Compound  Symmetry  System  Method  Remark  Result
hydrolytic Si–N scission by the acid H₃O⁺(aq) in a SiF₃-NHSiF₃ cluster representing silicon nitride  -  1 M etchant, 3 more waters treated explicitly, associative channel  ωB97M-V/SMD//B3LYP-D4  this method missed its lab check; probably too high, as the hydronium must stay beside the bond; ωB97M-V's Si-N barriers are far below those from measured etch rates  activation free energy at 25 °C (largest rise from the reactants or any earlier minimum) 49.6 kJ/mol; log10 k (Eyring, per bond, k in s⁻¹, 25 °C, 1 M etchant) 4.1; log_10 of the per-bond second-order Eyring rate constant (M⁻¹ s⁻¹) at 25 °C in the dilute limit 4.1
amorphous form of Ga₂O₃  -  O atom (bonded to 3 Ga; 3.51 Å from the defect) at interstitial H (charge -1; as H on metal; nearest metals Ga at 1.7 Å, Ga at 1.8 Å, Ga at 2.6 Å, Ga at 2.9 Å and Ga at 3.2 Å)  DFT (r2SCAN)  such values missed their lab check; a learned potential made the glass; usually not the lowest form at this charge  ¹⁷O quadrupolar coupling constant C_Q 6.38 MHz; quadrupole asymmetry parameter η 0.41
amorphous Al2O3  -  one triplet O2 molecule, at one cell's lowest site, centred 1.65 Å from the nearest atom of the undisturbed glass, closest contact O to Al 2.55 Å  r2SCAN on r2SCAN+rVV10 geometries  not checked against measurements; a learned potential made the glass; bonds of the glass change; the search can miss sites where the gas takes an electron or reacts  E_sol (vs. free gas, < 0 if bound) 0.70 eV
transition state of the gas-phase ligand exchange WH2Cp2 + SiH2I2 → WHCp2I + SiH3I  -  via the spin-singlet route  ωB97X-D3(BJ)  -  length of the breaking W–H bond 2.20 Å; Mayer bond index of the breaking W···H bond 0.23; length of the breaking Si–I bond 2.95 Å; Mayer bond index of the breaking Si···I bond 0.43; length of the developing tungsten–iodine bond 3.47 Å; Mayer bond order of the forming W-I bond 0.43
isolated Hf adatom at the B-type step (triangular microfacet) on Pd(111)  -  -  transition-state theory on PBEsol  the same calculation in r2SCAN+rVV10 missed its lab check on barriers; the adatom is metastable, as it's lower once it enters or rearranges the surface; a lower route may have been missed; the program warned about an electronic state  periphery-diffusion hopping rate per path along the foot of the step at 25 °C 31000 s⁻¹; periphery-diffusion hopping rate per path along the foot of the step at 100 °C 1.1e+06 s⁻¹; periphery-diffusion hopping rate per path along the foot of the step at 250 °C 6.5e+07 s⁻¹; periphery-diffusion hopping rate per path along the foot of the step at 400 °C 6.2e+08 s⁻¹
the aqueous cleavage of the Si-O bond of Si(C(CH3)3)(CH3)2-OSiH3 (a cluster model of a silylated oxide or low-k film) by H3PO4  -  3 further explicit waters, etchant at 1 mol/L, direct path with no adduct  ωB97M-V/C-PCM//B3LYP-D4  this method missed its lab check; the change with temperature is unreliable  log10 k (Eyring, per bond, k in s⁻¹, 80 °C, 1 M etchant) -8.9; log10 k (Eyring, per bond, k in s⁻¹, 160 °C, 1 M etchant) -6.6
tetragonal (P42/nmc) Hf0.5Zr0.5O2 with Al on 6.25% of the cation sites, Ti on 3.12% of the cation sites and compensating vacancies on 1.56% of the O sites  -  stress-free, one quasi-random Zr15Hf14Al2TiO63 cell  DFT (r2SCAN)  not checked against measurements; the tetragonal cell is distorted, and is tetragonal only on average  orientationally averaged ε_∞ 4.79
InP (indium(III) phosphide)  -  Ga_P, charge +3, spin 1/2, about Cs symmetry, nucleus: In with 4 P at 2.54 to 2.59 Å, 5.72 Å from the atom with the most spin, mean of 2 alike  r2SCAN on HSE06 geometries  this charge is never the stable one  atomic spin population (Voronoi partitioning) 0.018 electrons
amorphous In-Ga-Zn oxide (In:Ga:Zn = 10:1:1)  -  Zn atom (bonded to 4 O; 3.42 Å from the defect) at interstitial H (charge -1; as a hydroxyl; nearest metals Ga at 2.4 Å, In at 2.6 Å, In at 2.7 Å, In at 2.7 Å and In at 3.2 Å)  LAK on r2SCAN geometries  such values missed their lab check; a learned potential made the glass; metals trap two of the electrons, and in HSE06 such forms are almost never as stable as charge +1; includes a lasting rearrangement of the glass  ⁶⁷Zn C_Q 40.1 MHz
hydroxylated monoclinic HfO₂(1̄11) surface carrying 2.3 terminal and 2.3 bridging OH per nm², modified by F substitution of OH at 3.1 per nm²  -  recoil ejection of F from the surface, single trajectory, F bonded to 2 Hf atoms of the slab and 0.81 Å lower than the highest atom, given 7.957 eV of kinetic energy along the outward normal, 1.31 nm² supercell, T = 0 K  r2SCAN molecular dynamics  -  upward displacement of the F atom at 6.11 fs 0.54 Å; upward displacement of the F atom at 12.77 fs 1.07 Å; upward displacement of the F atom at 18.91 fs 1.52 Å; upward displacement of the F atom at 27.07 fs 2.05 Å; upward displacement of the F atom at 35.97 fs 2.58 Å; upward displacement of the F atom at 44.97 fs 3.08 Å
a-InGaO (In:Ga = 1:5)  -  O atom (bonded to 1 In and 2 Ga; 3.66 Å from the defect) at an O vacancy holding two H (charge +2; as one H on metal and a hydroxyl; the missing O was bonded to 1 In and 2 Ga; nearest metals Ga at 1.8 Å, Ga at 1.9 Å, In at 2.3 Å, Ga at 3.1 Å and Ga at 3.3 Å)  HSE06 on r2SCAN geometries  such values missed their lab check; a learned potential made the glass  ¹⁷O quadrupolar coupling constant C_Q 5.83 MHz
O_i near the Al₂O₃/4H-SiC(0001) interface  -  interface 2, 4H-SiC(0001̄) (C face) against a-Al₂O₃, site 0.4 Å into the Al₂O₃, nearest neighbours 1 Al + 1 C for charge +1 and 1 Al + 1 C for charge 0  hybrid DFT (HSE06)  one site in one model; this method missed its lab check  ε(+1/0) − E_VBM, 4H-SiC 0.08 eV; E_C − E(+1/0) for 4H-SiC 3.05 eV; defect level (+1/0) above E_V of a-Al₂O₃ 2.50 eV; trap level (+1/0) below E_C of a-Al₂O₃ 2.94 eV
amorphous In-Zn oxide (In:Zn = 2:1)  -  O atom (bonded to 1 In and 3 Zn at 1.94 to 2.20 Å), defect-free, quenched sample 7  LAK on r2SCAN geometries  such values missed their lab check; a learned potential made the glass  ¹⁷O quadrupolar coupling constant C_Q 3.50 MHz
freestanding (101̄0)-oriented film of wurtzite GaN (P63mc, 6 cation layers thick)  -  1 Al_Ga in a bare 2×1 cell of 33 Å², dopants in the first subsurface cation layer  one-shot HSE06 on r2SCAN+rVV10 orbitals and geometries  the same calculation in r2SCAN+rVV10 missed its lab check  Al segregation energy with respect to the middle of the slab (negative values favor segregation) 0.001 eV per Al
MgZn3Se4  P-43m  Hf on Mg's site, an ordered alloy  hybrid DFT (HSE06)  a further charge may be stable  highest stable defect charge state 2 e; lowest stable charge state q 0.00 e
4H-silicon carbide  -  Cᵢ–S_C complex, C k-site, spin moment 1 μB at q = +3, 0 μB at q = +2, not the ground-state structure at q = +2 but a metastable one  hybrid DFT (HSE06)  the pair isn't bound at some charges  (3+/2+) level relative to the valence band maximum 0.64 eV; (3+/2+) level's depth below the conduction band minimum 2.50 eV